DFT results

| crystal | space group | system | theory | result |
|---|---|---|---|---|
| MgCd2SeTe2 | P3m1 | (11-20) surface, 6.8 Å film | HSE06@PBE | VBM depth below vacuum 5.96 eV |
| InGa2P2Sb | I-4m2 | (100) surface, 4.1 Å film | DFT-PBEsol | surface energy σ 0.53 J/m^2 |
| alpha-GeTe | R3m | neutral Ge vacancy, 32-atom cell | DFT-PBEsol | mean outward NN displacement Δr around the defect 0.005 Å; maximum host-atom displacement 0.115 Å |
| WMoN | R3m | (11-20) surface, 4.3 Å film | DFT (r2SCAN) | electron work function 4.10 eV |